DFT results

compound & symmetry & case & lab value & theory & remark & result \\
\hline
monoclinic TiMoAl$_6$ & C2/m, #12 & point defect $\mathrm{Pb_{Mo}}$, site fraction 1/6 & - & PBE & doubtful: it includes the strain energy of another functional's geometry & ΔE$_{sub}$ 4.4 eV \\
rhombohedral KTiSe$_2$ & R3m, #160 & - & - & PBEsol & - & magnetic moment 0.2 μB per atom \\
zinc-blende SiGe & F-43m & (110) surface, 9.8 Å film, hydrogen-capped & - & HSEsol & - & calculated lowest direct bandgap 1.651 eV \\
6H-BTO & - & point defect $\mathrm{V_{Ti}}$ (q = 0) (site 2 of 2), 30-atom supercell & - & PBE & - & average nearest-neighbor outward relaxation at the defect site 0.155 Å; largest displacement of a host atom 0.204 Å \\
tetragonal niobium oxyphosphate & P4/nmm, #129 & - & - & PBEsol & - & cell parameter a 6.445 Å; lattice constant c 4.060 Å \\
α-quartz silica & P3$_2$21, #154 & (0001) surface plane, 5.5 Å thick & SiO2 (amorphous): electron affinity = 0.9 eV (298 K) & PBEsol & - & EA 4.8 eV \\
orthorhombic ordered InP$_{0.5}$As$_{0.5}$ & Pmn2$_1$, #31 & (100) surface plane, 8.6 Å thick & - & WC & - & EA 4.1 eV \\
hexagonal MoRu & P$\bar{6}$m2, #187 & (11$\bar{2}$0) surface plane, 12.3 Å thick & - & revPBE & - & electronic density of states near the Fermi level (within about 0.2 eV) 0.899 states/eV per atom \\
tetragonal BiMoN$_3$ & P4mm, #99 & atomically thin sheet, 1L & - & rev-vdW-DF2 & - & average nearest-neighbor distance ⟨d$_{NN}$⟩ 1.962 Å; thickness d from the bottommost to the topmost atom 3.506 Å; cell parameter a 3.972 Å \\
orthorhombic Mn$_3$Pd$_2$Au & Cmmm, #65 & (010) surface plane, 12.0 Å thick & - & PBE & - & work function φ 4.1 eV \\
CdZn3O4 & P3m1 & (11-20) surface, 6.6 Å film & - & r²SCAN & - & VBM depth below vacuum 6.1 eV \\
WC-type VN & P-6m2 & (11-20) surface, 5.4 Å film & - & WC & doubtful: it includes the strain energy of another functional's geometry & specific surface energy 3.8 J m⁻² \\
rhombohedral ScGaAlInO$_6$ & R3, #146 & - & - & r²SCAN & - & m$_e$* 0.37 m_0 \\
monoclinic NbSnS$_4$ & P2/m, #10 & atomically thin sheet, 1L & - & PBEsol & - & electronic density of states near the Fermi level (within about 0.2 eV) 0.448 states/eV per atom \\
CoAl3 & Pm-3m & Pb substituting for Al, 1 in 24 & - & LDA & - & electronic density of states near the Fermi level (within about 0.4 eV) 0.469 states/eV per atom \\
monoclinic LiAgF$_4$ & P2$_1$/c, #14 & - & - & PBEsol & - & E$_f$ -1.7 eV/atom \\
CsInI2 & P-3m1 & (10-10) surface, 17.9 Å film & - & HSE06@PBE & - & VBM depth below vacuum 5.6 eV \\
anatase TiO2 & I41/amd & Nb substituting for Ti, 1 in 10 & - & PBEsol & - & ΔE$_{sub}$ 1.2 eV \\
wurtzite aluminum arsenide & - & (11$\bar{2}$0) surface plane, 4.0 Å thick & - & PET-OMat-S (machine-learned potential) & - & specific surface energy 0.6 J m⁻² \\
monoclinic TaNbO$_5$ & P2$_1$/m, #11 & point defect $\mathrm{V_{Ta}}$ (q = 0), 28-atom supercell & - & HSE06+D3(BJ)-ATM & doubtful: the moment doesn't fit the electron count, so bands are partly filled on this k-mesh & calculated largest eigenvalue gap in the neighborhood of the Fermi level 2.659 eV; calculated energy of the lowest unoccupied state relative to the highest occupied state 0.000 eV; total spin moment m$_s$ of the cell 2 Bohr magnetons; largest local spin magnetic moment μ$_{spin}$ 0.625 Bohr magnetons \\
tetragonal CrTi$_3$ZrN$_5$ & I4mm, #107 & - & - & r²SCAN & - & magnetic moment 0.2 μB per atom \\
Mg2SiSe6S & R3 & - & - & LDA & - & calculated bandgap energy 0.9 eV \\
tetragonal ordered PbHf$_{0.25}$Zr$_{0.25}$Ti$_{0.5}$O$_3$ & I4mm, #107 & - & - & SevenNet-l3i5 (machine-learned potential) & - & shear modulus (VRH average) 36.00 GPa; Young's modulus (Voigt–Reuss–Hill average) 95.26 GPa; ω$_{max}$(Γ) of the simulation cell 802.4 cm⁻¹; ΔE$_{mix}$ vs. P4mm Pb$_2$ZrTiO$_6$ and P4mm Pb$_2$HfTiO$_6$ 0.436 meV/atom; Hill-averaged Poisson ratio 0.323; polycrystalline P-wave velocity 4.114 km s⁻¹ \\
hexagonal Hf$_3$Sb & P6$_3$/mmc, #194 & point defect $\mathrm{Bi_{Sb}}$, site fraction 1/6 & - & PBE & - & electronic density of states near the Fermi level (within about 0.4 eV) 1.006 states/eV per atom \\
orthorhombic PtPdRu$_2$Ni$_2$Si$_3$ & Amm2, #38 & - & - & PBEsol & - & E$_f$ -0.6 eV/atom \\
trigonal germanium diselenide & P$\bar{3}$m1, #164 & atomically thin sheet, 4L & - & LDA (VWN) & - & electronic density of states near the Fermi level (within about 0.2 eV) 0.315 states/eV per atom \\
tetragonal La$_2$PN & P4/mmm, #123 & - & - & PET-OMAD-S (machine-learned potential) & - & ΔE$_{mix}$ vs. Fm$\bar{3}$m LaN and Fm$\bar{3}$m LaP 190.2 meV/atom \\
rhombohedral ordered Ga$_{0.4}$Al$_{0.6}$As$_{0.6}$Sb$_{0.4}$ & R3m, #160 & (11$\bar{2}$0) surface plane, 4.2 Å thick & - & PBE & - & EA 3.7 eV \\
trigonal ZrSeTe & P$\bar{3}$m1, #164 & - & - & PBE+D3(BJ) & - & E$_f$ -1.1 eV/atom \\
β-Sn & I41/amd & (001) surface, 8.7 Å film & Sn (I41/amd): mean surface energy = 0.685 J/m² (at the melting point) & LDA (VWN) & doubtful: it includes the strain energy of another functional's geometry & specific surface energy 0.7 J m⁻² \\
tin diselenide & - & atomically thin sheet & - & HSE06 & - & EA 5.1 eV \\
BAs & - & Ge substituting for B in a sheet, 1 in 16 & - & HSEsol & doubtful: the step to a band edge, which was taken from another method's bands, may not hold here & VBM depth below vacuum 5.4 eV \\